Computed values

gaseous SrBr (name: strontium monobromide) was studied in ωB97M-V//ωB97X-D3(BJ) (remark: not checked against measurements), where its first vertical ionization energy equals 5.53 eV, its adiabatic ionisation energy equals 5.52 eV, its vertical electron affinity equals 1.16 eV, its adiabatic electron affinity (AEA) equals 1.24 eV and its first VDE of the corresponding monoanion equals 1.23 eV.
gaseous SiHEt3 (name: triethylsilane) was studied in r2SCAN-D4//ωB97X-D3(BJ) (remark: not checked against measurements), where its first vertical ionization energy equals 9.30 eV and its adiabatic ionisation energy equals 8.63 eV.
Within B2GP-PLYP-D3(BJ)//ωB97X-D3(BJ), gaseous CrF5 (name: chromium pentafluoride) (remark: not checked against measurements) is found to have a first vertical ionization energy of 11.44 eV, a vertical electron affinity of 4.65 eV, an adiabatic electron affinity (AEA) of 5.16 eV and a first VDE of the corresponding monoanion of 5.49 eV.
Within r2SCAN-D4//ωB97X-D3(BJ), gaseous MoO2(OH) (name: hydroxodioxomolybdenum) (remark: not checked against measurements) is found to have a first vertical ionization energy of 9.15 eV, an adiabatic ionisation energy of 8.87 eV, a vertical electron affinity of 1.42 eV, an adiabatic electron affinity (AEA) of 1.66 eV and a first VDE of the corresponding monoanion of 1.74 eV.